DFT results

compound  case  functional  remark  surface density of contacts between the film's Zr and the electrode's Ir [per nm²]  minimum d(Zr–Ir) across the interface (film Zr, electrode Ir) [Å]  average Zr(film)–Ir(electrode) contact distance [Å]
short-circuited IrO2(100)/Hf0.5Zr0.5O2(001)/IrO2(100) capacitor with a polar Pca2_1 film and O-terminated electrodes  8 cation planes thick, ordered alloy, rutile IrO2 strained to fit the film, abrupt single-domain model, polarization counted from cubic fluorite, with 1/2 N added for each outermost cation at its top interface, polarized away from the top interface, at the interface that the polarization points toward  r2SCAN+rVV10  not checked against measurements; an electrode reconstructed; the film reconstructed here  7.6  2.93  3.24